DFT results

[HSE06 on r²SCAN geometries] low-density non-crystalline InGaZnO₄ (mass density 4.75 g/cm³), O atom (bonded to 1 In, 2 Ga and 1 Zn at 1.88 to 2.27 Å), quenched structure 5, no defects (remark: such values missed their lab check; a learned potential made the glass): nuclear quadrupole coupling constant C_Q of ¹⁷O = -3.24 MHz